{"compound": "silicon (100)-(2×1) surface with one OH group and one hydrogen atom per dimer and the groups lined up on one side of the row", "system": "band of the antisymmetric C-H stretch of CH2 bonded to C and N (the lower in wavenumber of 2 such; one mode per cell) at the reacting site after the step O-H* + Hf(NEtMe)4 → O-Hf(NEtMe)3* + HNEtMe, simulation cell of 1.2 nm²", "method": "PBEsol", "remark": "not checked against measurements; the product may have lower forms; rough, from few k-points", "infrared intensity per cell, sum of the two in-plane polarizations [km/mol]": 38}
{"compound": "a-InGaZnO (In:Ga:Zn = 1:3:2)", "system": "Ga atom (bonded to 4 O at 1.84 to 1.93 Å), defect-free quenched configuration #2", "method": "HSE06 on r²SCAN geometries", "remark": "such values missed their lab check; a learned potential made the glass", "C_Q(⁷¹Ga) [MHz]": 16.4}
{"compound": "PH3 adsorbed on hydroxylated hexagonal La2O3(0001) with 10.0 OH per nm²", "system": "non-dissociative adsorption, θ = 0.83 nm⁻²", "method": "r²SCAN+rVV10", "remark": "one of several forms of this termination; the surface is metastable, as it has a lower form; a bond of the surface opens", "surface deformation energy [eV]": 0.08, "E_def(adsorbate) [eV]": 0.01, "adsorbate-surface interaction energy E_int at the adsorbed geometry [eV]": -0.48, "adsorption energy contribution from nonlocal vdW correlation [eV]": -0.19, "ZPE change on adsorption [eV]": 0.05, "largest harmonic wavenumber of the adsorbed species [cm^-1]": 2425}
{"compound": "amorphous In-Ga-Zn oxide (In:Ga:Zn = 1:1:2)", "system": "In atom (bonded to 5 O; 3.83 Å from the defect) at an O vacancy holding two H (charge +2; as one H on metal and a hydroxyl; the missing O was bonded to 3 In and 1 Zn; nearest metals Zn at 1.9 Å, In at 2.0 Å, In at 2.3 Å, In at 2.9 Å and Zn at 3.7 Å)", "method": "r2SCAN", "remark": "not checked against measurements; a learned potential made the glass; without the cell's charged background, about 0.2 eV higher per unit of positive charge; with the core hole its sign may differ", "In 1s binding energy shift in the initial-state approximation, relative to the In mean in the pristine film [eV]": 0.20, "initial-state In 1s core-level binding energy shift relative to the same atom in the defect-free structure [eV]": 0.04}